Calculated properties

formula, space group, system, theory, DOS within ~0.4 eV of E_F [states/eV per atom], energy difference ΔE with respect to the unstrained lattice [meV per atom], uniaxial stress (tension positive) [GPa]
TaNbCN, No. 8, "-3.6% [010] uniaxial strain, lateral dimensions fixed", GGA-PBEsol, 0.368, 27.97, -24.00